clean (0001) surface of ruthenium, reaction HfCpCl3 → Hf(C5H5)Cl2* + Cl* (HfCpCl3 = trichloro(cyclopentadienyl)hafnium) at a full inhibitor layer of bis(dimethylamino)dimethylsilane (bound by SiMe2(NMe2)2 → SiC6H17N2* + ½ H2; 1.9 per nm²), less one molecule per cell,, A = 1.57 nm², P = 10 Pa by transition-state theory on r²SCAN+rVV10 (remark: not checked against measurements; with estimated vibrations) -> Arrhenius activation energy of the surface reaction starting from the adsorbed state at 250 °C 0.27 eV, log10(ν / s⁻¹) of the reaction out of the adsorbed state at 250 °C 13.1, log10 k$_{fwd}$ (k$_{fwd}$ in s⁻¹, adsorbed reactant) at 250 °C 10.5, log10 of the reverse rate constant in s⁻¹ at 250 °C 9.3, log₁₀ of the forward reaction rate per surface site (s⁻¹) at 250 °C, back reaction ignored 4.1
clean (110) surface of tungsten, reaction [C4H10O3P]H* + Hf(MeCp)2Me(OMe) → [C4H10O3P]Hf(MeCp)2(OMe)* + CH4 (Hf(MeCp)2Me(OMe) = methoxo(methyl)bis(methylcyclopentadienyl)hafnium) at a full inhibitor layer of butylphosphonic acid (bound by BuPO3H2 → PC4H10O3* + ½ H2; 5.4 per nm²), less one molecule per cell,, A = 1.48 nm², P = 10 Pa by transition-state theory on r²SCAN+rVV10 (remark: not checked against measurements; the reference layer relaxed to a lower form; with estimated vibrations) -> Arrhenius activation energy of the surface reaction starting from the adsorbed state at 250 °C 1.43 eV, log10(ν / s⁻¹) of the reaction out of the adsorbed state at 250 °C 9.7, log10 k$_{fwd}$ (k$_{fwd}$ in s⁻¹, adsorbed reactant) at 250 °C -4.0, log10 of the reaction probability per impingement at T = 250 °C -17.7
methylated amorphous SiO$_2$ as a model for SiOCH, with 2.8 Si–CH$_3$ nm⁻² and 1.4 OH nm⁻², reaction O-H* + butanal → O-(butanal·H)*, A = 1.45 nm², P = 10 Pa by transition-state theory on optB88-vdW//r²SCAN+rVV10 (remark: r2SCAN+rVV10 missed its lab check on sticking probabilities; one patch of a glass that a learned potential made; the slab may have a lower form) -> Arrhenius activation energy of the surface reaction starting from the adsorbed state at 250 °C 1.62 eV, log10 k$_{fwd}$ (k$_{fwd}$ in s⁻¹, adsorbed reactant) at 250 °C -3.4, log10 of the reverse rate constant in s⁻¹ at 250 °C -0.4, log₁₀ of the forward reaction rate per surface site (s⁻¹) at 250 °C, back reaction ignored -7.7
a-HfO$_2$ with an OH site density of 6.7 sites/nm², reaction [C5H7O2]* + Hf(MeCp)2Me(OMe) → Me* + [C5H7O2]Hf(MeCp)2(OMe)* (Hf(MeCp)2Me(OMe) = methoxo(methyl)bis(methylcyclopentadienyl)hafnium) at a full inhibitor layer of acetylacetone (enol) (bound by Hacac + OH* → C5H7O2* + H2O; 3.3 per nm²), A = 1.19 nm², P = 10 Pa by transition-state theory on r²SCAN+rVV10 (remark: not checked against measurements; an unconfirmed saddle; one patch of a glass that a learned potential made; with estimated vibrations) -> Arrhenius activation energy of the surface reaction starting from the adsorbed state at 250 °C 2.10 eV, log10(ν / s⁻¹) of the reaction out of the adsorbed state at 250 °C 10.8, log10 k$_{fwd}$ (k$_{fwd}$ in s⁻¹, adsorbed reactant) at 250 °C -9.4, log₁₀ of the forward reaction rate per surface site (s⁻¹) at 250 °C, back reaction ignored -18.0
β-Si$_3$N$_4$(0001) slab carrying 6.0 OH and 6.0 NH surface groups per nm², reaction O-H* + MoO2Cl2 → O-MoO2Cl* + HCl at a full inhibitor layer of bis(dimethylamino)dimethylsilane (bound by SiMe2(NMe2)2 + H* → SiC4H12N* + C2H7N; 2.0 per nm²), less one molecule per cell,, A = 1.50 nm², P = 10 Pa by transition-state theory on HSE06-D3(BJ)//r²SCAN+rVV10 (remark: not checked against measurements; the slab has a lower form; with estimated vibrations) -> Arrhenius activation energy of the surface reaction starting from the adsorbed state at 400 °C 1.03 eV, log10 k$_{fwd}$ (k$_{fwd}$ in s⁻¹, adsorbed reactant) at 400 °C 5.5, log10 of the reverse rate constant in s⁻¹ at 400 °C 7.1, Arrhenius activation energy of the gaseous product's desorption step, 400 °C 0.50 eV, common logarithm of k$_{des}$ in s⁻¹ for the volatile product at 400 °C 11.1, log10 of the reaction probability per impingement at T = 400 °C -3.8
amorphous Al2O3 with 7.2 OH per nm², reaction [C6H5N]H* + Mo(NMe2)4 → [C6H5N]Mo(NMe2)3* + HNMe2 (Mo(NMe2)4 = tetrakis(dimethylamido)molybdenum) at a full inhibitor layer of aniline (bound by aniline + OH* → C6H6N* + H2O; 4.5 per nm²), less one molecule per cell,, 1.11 nm² cell, gas at 10 Pa by transition-state theory on r²SCAN+rVV10 (remark: not checked against measurements; an unconfirmed saddle; its electronic state is in doubt; one patch of a glass that a learned potential made; the slab has a lower form; with estimated vibrations) -> Arrhenius activation energy of the surface reaction starting from the adsorbed state at 250 °C 2.32 eV, log10(ν / s⁻¹) of the reaction out of the adsorbed state at 250 °C 9.4, log10 k$_{fwd}$ (k$_{fwd}$ in s⁻¹, adsorbed reactant) at 250 °C -12.9, log10 of the reverse rate constant in s⁻¹ at 250 °C 9.0, log10 of the reaction probability per impingement at T = 250 °C -26.0
clean TiN (100) facet, reaction Mo(MeCp)(CO)2(NO) → O* + C8H7MoNO2* (Mo(MeCp)(CO)2(NO) = dicarbonyl(methylcyclopentadienyl)(nitrosyl)molybdenum), A = 1.16 nm², P = 10 Pa by transition-state theory on r²SCAN+rVV10 (remark: this method missed its lab check on sticking probabilities) -> Arrhenius activation energy of the surface reaction starting from the adsorbed state at 250 °C 0.42 eV, log10(ν / s⁻¹) of the reaction out of the adsorbed state at 250 °C 13.2, log10 k$_{fwd}$ (k$_{fwd}$ in s⁻¹, adsorbed reactant) at 250 °C 9.2, log10 of the reverse rate constant in s⁻¹ at 250 °C -5.9, log10 of the reaction probability per impingement at T = 250 °C 0.0
clean (111) surface of copper, reaction HfCp(NMe2)3 → C11H22HfN3* + H* (by C-H scission; HfCp(NMe2)3 = (cyclopentadienyl)tris(dimethylamido)hafnium) at a full inhibitor layer of methanethiol (bound by MeSH → CH3S* + ½ H2; 6.1 per nm²), A = 1.48 nm², P = 10 Pa by transition-state theory on optB88-vdW//r²SCAN+rVV10 (remark: not checked against measurements; the inhibitors move aside, over an unknown barrier; with estimated vibrations) -> Arrhenius activation energy of the surface reaction starting from the adsorbed state at 250 °C 2.09 eV, log10 k$_{fwd}$ (k$_{fwd}$ in s⁻¹, adsorbed reactant) at 250 °C -7.4, log10 of the reaction probability per impingement at T = 250 °C -18.7